Simulation summary

## vacant N site near the junction of Si₂N₂O with the (001) surface of Si, 0.4 Å into the amorphous Si2N2O from interface 1, total charge +1, reaction: among the atoms of the N vacancy + H2, a step that breaks Si-Si and H-H and forms Si-H, Si-H and Si-H
r2SCAN + transition-state theory with a kT/h prefactor results
remark: one path at one site in one model; a more direct path may be much lower; the H2 is bound to the site; not checked against measurements
log10 of the zero-point-corrected reverse rate per second (at 125 °C): -10.1
log10 of the zero-point-corrected reverse rate per second (at 400 °C): -0.5

## initially unpassivated copper (111) surface with hydrogen adsorbed to an areal density of 18.2 atoms/nm², reaction 1/2 H2(g) → H(surface), cell area 0.66 nm²
r2SCAN+rVV10 results
remark: this method missed its lab check
mean reaction energy (from zero up to this coverage): -0.24 eV
mean reaction energy (from 13.7 per nm² up to this coverage): 0.02 eV

## an SnS-type monolayer of SnS, at +2% strain along the armchair axis with the other axis held, relaxed from a polar start
HSE06 on r2SCAN+rVV10 geometries results
remark: not checked against measurements
valence band maximum relative to the vacuum above (at Γ): -5.185 eV
conduction band minimum relative to the vacuum above (at 0.80 of the way from Γ to Y): -2.948 eV

## bare W(110), Mo atom (in Cl2Mo; bonded to 2 Cl, and to 4 W of the surface) of reacted MoOCl4 (split into Cl2Mo (on W), O (on W) and 2 × Cl (on W)), coverage 0.88 per nm²
RPBE ΔSCF on r2SCAN+rVV10 geometries results
remark: not checked against measurements; other products may be lower; less sure for a transition metal in a compound
core-level Mo 3d5/2 binding-energy shift (relative to Mo bonded to O and 4 Cl in gaseous MoOCl4, after adding the adsorbate-free surface's work function): -7.43 eV

## HfZrO4 (Pc), Al on Hf's site, polar orthorhombic phase, Hf and Zr in alternate (001) planes, charge 0, spin 1/2, about C1 symmetry, nucleus: O with 2 Hf at 2.01 to 2.23 Å and 1 Zr at 2.17 Å, 2.67 Å from the atom with the most spin
PBEsol on HSE06 geometries results
remark: a lower, rearranged state exists
isotropic ¹⁷O hyperfine coupling a: -7.97 MHz
axial ¹⁷O hyperfine coupling b (A∥ = a + 2b): -14.4 MHz
quadrupole coupling eQVzz/h of ¹⁷O: 1.60 MHz
net spin on the atom (in its Voronoi cell): 0.091 electrons

## amorphous SiO₂ surface with an OH density of 4.1 nm⁻², reaction O-H* + HfCp2Cl2 → O-Hf(C5H5)2Cl* + HCl (HfCp2Cl2 = dichlorobis(cyclopentadienyl)hafnium) at a full inhibitor layer of acetic acid (bound by AcOH + OH* → C2H3O2* + H2O; 3.4 per nm²), supercell area of 1.45 nm²
rev-vdW-DF2//r2SCAN+rVV10 results
remark: not checked against measurements; a spectator ligand has slipped on or left its metal; an unconfirmed saddle; one patch of a glass that a learned potential made; the slab has a lower form
transition-state energy (relative to the separated reactants): 1.91 eV
activation barrier (from the adsorbed state): 2.76 eV
shift of the transition-state energy by the inhibitor (inhibited less uninhibited surface, each at its best site): 2.21 eV

## amorphous InGaZnO4, Zn atom (bonded to 4 O; 3.76 Å from the defect) at an O vacancy holding two H (charge 0; as two H on metals; the missing O was bonded to 1 In, 1 Ga and 1 Zn; nearest metals Ga at 1.8 Å, Zn at 2.2 Å, In at 2.3 Å, Zn at 2.8 Å and Ga at 3.6 Å)
r²SCAN results
remark: such values missed their lab check; a learned potential made the glass; includes a lasting rearrangement of the glass
quadrupole coupling C_Q of ⁶⁷Zn: -15.4 MHz
field-gradient asymmetry η: 0.35

## porous organosilicate glass (SiCOH) with two methyl groups to three Si (modelled as Si27C18O45H54), reaction Si-O + H2 → Si-H + H-O of one molecule with one Si-O bond, at one 1.61 Å bond picked as typical, with the attacked Si bonded to 4 O, and the leaving O to 2 Si at an angle of 143° to the bond
PBE0-D3(BJ) on r2SCAN+rVV10 geometries results
remark: the same calculation in r2SCAN+rVV10 missed its lab check on reaction energies; the glass is a bond-switching model
reaction energy (from the free gas and the empty glass, negative if favourable): 1.13 eV

## bare Ru(0001), reaction HfCp(NMe2)3 → Hf(C5H5)(NMe2)2* + NMe2* (HfCp(NMe2)3 = (cyclopentadienyl)tris(dimethylamido)hafnium) at a full inhibitor layer of ethanol (bound by EtOH → C2H5O* + ½ H2; 5.7 per nm²), 1.57 nm² cell
r2SCAN+rVV10 results
remark: not checked against measurements; a product has no bond to the surface, and might desorb; includes a rearrangement of the surface; the inhibitors move aside, over an unknown barrier
reaction energy (from the separated reactants to the adsorbed products): -0.85 eV

## polar orthorhombic (Pca21) HfO2 with Zn on 9.38% of the cation sites and compensating vacancies on 4.69% of the O sites, stress-free, one quasi-random Hf29Zn3O61 cell, single domain, axis 1 the long one and 3 along the polarization as counted from fluorite
DFT-LDA results
remark: not checked against measurements
piezoelectric constant d33: -2.5 pm/V
piezoelectric constant d31: 2.6 pm/V
piezoelectric constant d32: -2.7 pm/V
piezoelectric constant d15: 5.0 pm/V
piezoelectric constant d24: 14.4 pm/V
piezoelectric constant d33,f of a clamped film (along c): -2.63 pm/V

## gaseous ZnCl2(NCMe), name: (acetonitrile)dichlorozinc
ωB97M-V//ωB97X-D3(BJ) results
Zn 4s share of the extra electron's orbital in the fragmented anion: 57 %
Cl 3p share of the extra electron's orbital in the fragmented anion: 23 %
share of the extra electron's orbital in the fragmented anion that lies outside the free atoms' occupied shells: 16 %
root-mean-square radius of the extra electron's orbital in the fragmented anion: 2.1 Å

## monoclinic ZrO₂, Al substituting for Zr, charge 0, spin 1/2, about C1 symmetry, nucleus: O with 1 Al at 1.86 Å and 2 Zr at 2.04 to 2.16 Å, 2.68 Å from the atom with the most spin
r2SCAN on HSE06 geometries results
remark: a lower, rearranged state exists; in a test radical the isotropic part was over 25% off the all-electron value
isotropic ¹⁷O hyperfine coupling a: -9.02 MHz
axial ¹⁷O hyperfine coupling b (A∥ = a + 2b): -8.23 MHz

## C₂H₄* → 2 CH₂* on Si-terminated NiSi₂(111)
harmonic transition-state theory on RPBE//rev-vdW-DF2 results
remark: the barrier may be too low, as DFT didn't follow the whole path
log10 of the forward rate constant in s⁻¹ (200 °C): -5.4
log10 of the forward rate constant in s⁻¹ (300 °C): -2.2
log10 of the forward rate constant in s⁻¹ (400 °C): 0.1
log10 of the backward rate constant in s⁻¹ (300 °C, per site at unit coverages): 6.3
log10 of the reaction probability per collision from the gas (300 °C): -14.6

## the reaction CH3CHOH* → CH2CHOH* + H* on Ni(111)
rev-vdW-DF2 results
remark: not checked against measurements
reaction energy (each species adsorbed separately): -0.29 eV

## HfO₂(1̄11) (monoclinic, hydroxylated, terminal OH 2.3/nm², bridging OH 2.3/nm²), band of the umbrella of CH3 bonded to Si (3 modes per cell) at the reacting site after the step O-H* + SiMe3(NMe2) → O-SiMe3* + HNMe2, simulation cell of 1.3 nm²
rev-vdW-DF2 results
remark: not checked against measurements; the product may have lower forms
infrared intensity (per cell, field normal to the surface): 11 km/mol

## aqueous-phase [Zn(H₃SiO₄)₂(H₂O)₃], trigonal bipyramidal, singlet, ligand bound by 2 O, protonated at O ×6; ligand, in any protonation state: silicate
ωB97M-V/SMD//B3LYP-D4 with no outer waters results
lowest Wiberg bond order from Zn to the ligand's O: 0.16
highest Wiberg bond order from Zn to the ligand's O: 0.17
lowest Wiberg bond order from Zn to water: 0.10
highest Wiberg bond order from Zn to water: 0.12